Simulation summary

Calculations on smithsonite (ZnCO3) in No. 167 with r²SCAN yield a theoretical energy gap of 4.37 eV.

With GW (G₀W₀@r²SCAN), we obtain for Bi3NbO7 in C2221 (start: r²SCAN) a theoretical energy gap of 3.21 eV.

With HSEsol, we obtain for monoclinic Ga2MgTe2Se2 in No. 5 a theoretical energy gap of 2.34 eV.

Calculations on Cu8HfSn3S12 in P1 with B3LYP yield a theoretical energy gap of 1.29 eV.

With r²SCAN, we obtain for cubic Bi4Ag3La3 in No. 220 a theoretical energy gap of 0.66 eV.

With r²SCAN+rVV10, we obtain for orthorhombic MgBa3O4 in No. 62 a theoretical energy gap of 4.06 eV.

Calculations on orthorhombic TiIn16Pb7O40 in No. 42 with HSE06 yield a theoretical energy gap of 1.83 eV.

With r²SCAN+rVV10, we obtain for BiSbSeBr in R-3m a theoretical energy gap of 0.33 eV.

With HSE06, we obtain for tetragonal ordered Cu3Ta0.5Nb0.5Te4 in No. 115 a theoretical energy gap of 1.56 eV.

With r²SCANh, we obtain for Mg32C15As in Im-3m a theoretical energy gap of 0.00 eV.

Calculations on cubic BiK3Se3 in No. 198 with r²SCAN+rVV10 yield a theoretical energy gap of 2.40 eV.

Calculations on rhombohedral Sn2RbCsO3 in No. 166 with HSE06+D3 yield a theoretical energy gap of 1.60 eV.